Simulation summary

In8 Pd3 Sr3 [Immm] by DFT-r2SCAN -> resistivity × MFP, worst axis 35.4 ×10⁻¹⁶ Ω m²
F5 K1 Pb2 [Cmcm] by DFT-r2SCAN -> mean atomic volume 23.3 Å³ per atom
Sr2Ca3Mg [Cmmm] by DFT-r2SCAN -> Sr 4d partial density of states at the Fermi level per eV per Sr atom 1.09, Ca 3d partial density of states at the Fermi level per eV per Ca atom 0.77
Bi1 In4 Mg5 [P4/mmm] by DFT-r2SCAN -> imaginary part of the dielectric constant due to interband transitions at 3 eV 9.0, imaginary part of the dielectric constant due to interband transitions at 5 eV 1.5
Ba2SnTe4 [P21/c] by DFT-HSE06 -> calculated energy band gap 1.38 eV
Ag2 Cl6 Mg1 [P21/c] by r²SCAN+rVV10 -> mean Bader charge on silver atoms 0.85 e, mean Bader charge on magnesium atoms 1.74 e, mean Bader charge on chlorine atoms -0.57 e
Ac1 Cs2 Np3 O12 [C2/m] by r²SCAN+U -> 6d-projected electron count per Np site in the occupied bands 1.7, neptunium 6d band centre (filled states only, valence band top at zero) -3.25 eV, 5f-projected electron count per Np site in the occupied bands 3.6, neptunium 5f band centre (filled states only, valence band top at zero) -1.58 eV, 2p-projected electron count per O site in the occupied bands 4.5, oxygen 2p band centre (filled states only, valence band top at zero) -2.16 eV
Ga3 Pt2 Sc2 Sn1 [Cm] by DFT-r2SCAN -> mean Bader charge on scandium atoms 1.59 e, mean Bader charge on platinum atoms -1.72 e, mean Bader charge on gallium atoms 0.09 e, mean Bader charge on tin atoms 0.00 e
SrSc2Te4 [Cmcm] by r²SCAN+rVV10 -> Sc–Te nearest-neighbor distance 2.84 Å, Sr–Te nearest-neighbor distance 3.24 Å
Al1 Fe4 Ti1 [F-43m] by DFT-r2SCAN -> Fermi-level density of states 0.40 per eV per atom
TiRh2 [Pnma] by DFT-r2SCAN -> position of the reflectivity dip 540 nm, reflectivity at the dip 55 %
C14H14Br4Hg2S2 [C2/c] by r²SCAN+rVV10 -> mean Bader basin volume V_Bader of Hg 23.6 Å^3, mean Bader basin volume V_Bader of C 10.9 Å^3, mean Bader basin volume V_Bader of H 6.2 Å^3, mean Bader basin volume V_Bader of S 22.7 Å^3, mean Bader basin volume V_Bader of Br 36.1 Å^3
As4 Hf1 Ti3 [P3m1] by DFT-r2SCAN -> elastic stiffness C11 198 GPa, elastic stiffness C12 80.1 GPa, elastic stiffness C13 94.3 GPa, elastic stiffness C33 218 GPa, elastic stiffness C44 120 GPa, elastic stiffness C14 -2.8 GPa
Cs4 Pu1 S8 Th3 [R-3m] by r²SCAN+rVV10 -> Th–S nearest-neighbor distance 2.83 Å, Pu–S nearest-neighbor distance 2.87 Å, Cs–S nearest-neighbor distance 3.45 Å
Ag2AuBi [Cmcm] by DFT-r2SCAN -> ΔHf 0.07 eV/atom
Se4 Zr3 [C2/m] by DFT-r2SCAN -> Zr–Se nearest-neighbor distance 2.68 Å